Task: estimate the CAM-B3LYP result for Rb2Be8AsP5 [P2/m] (remark: doubtful: it includes the strain energy of another functional's geometry).
Answer: mixing enthalpy with respect to R-3m RbBe<sub>4</sub>P<sub>3</sub> and R-3m RbBe<sub>4</sub>As<sub>3</sub> -1.304 meV/atom